Task: estimate the HSE06 result for orthorhombic Pt3Si (DFT-r2SCAN optimised structure, c_0 < a_0 < b_0).
Answer: mean Fermi velocity v_F 5.83 ×10⁵ m/s

Task: estimate the r2SCAN+SOC result for Lu3NiGa5 (P-62m) (r2SCAN-optimized geometry).
Answer: mean Fermi velocity v_F 5.21 ×10⁵ m/s

Task: estimate the HSE06 result for rock-salt YTe (Fm-3m) (r2SCAN structure) (remark: without dispersion, so weakly bound layers or chains may lie too far apart; the lattice has imaginary phonons at 295 K in one or more functionals).
Answer: mean Fermi velocity v_F 9.31 ×10⁵ m/s

Q: What does PBEsol give for LaCu2 (P6/mmm) (r2SCAN-optimized geometry)?
A: The mean Fermi velocity v_F is 6.02 ×10⁵ m/s.

Task: estimate the LAK result for La3ZrSb5 (P63/mcm) (r2SCAN-optimized geometry) (remark: without dispersion, so weakly bound layers or chains may lie too far apart).
Answer: mean Fermi velocity v_F 6.78 ×10⁵ m/s

Task: estimate the HSE06 result for NbPdSi (Pnma) (after r2SCAN structural relaxation, unit cell with b < a < c).
Answer: mean Fermi velocity v_F 3.53 ×10⁵ m/s

Q: What does PBEsol give for L21 Ni2NbAl (r2SCAN-optimized geometry) (remark: the lattice has imaginary phonons at 295 K in one or more functionals)?
A: The mean Fermi velocity v_F is 3.65 ×10⁵ m/s.

Task: estimate the r2SCAN result for Li2Ta3N5 (C2/m) (relaxed using the r2SCAN functional, b the shortest axis and a the longest).
Answer: mean Fermi velocity v_F 6.38 ×10⁵ m/s

Task: estimate the r2SCAN+SOC result for Mg3Ir (P63cm) (r2SCAN-optimized geometry).
Answer: mean Fermi velocity v_F 6.43 ×10⁵ m/s

Q: What does PBEsol give for α-ThSi2-type LaSi2 (I41/amd) (r2SCAN structure)?
A: The mean Fermi velocity v_F is 6.68 ×10⁵ m/s.

Task: estimate the PBEsol result for Ti2Cu (I4/mmm) (r2SCAN-optimized geometry).
Answer: mean Fermi velocity v_F 3.99 ×10⁵ m/s

Task: estimate the PBEsol result for KRh2P2 (I4/mmm) (r2SCAN-optimized geometry).
Answer: mean Fermi velocity v_F 5.77 ×10⁵ m/s